Computed values

PBE gives Ga2AlN3 (P3m1) a volume of 11.4 A^3/atom.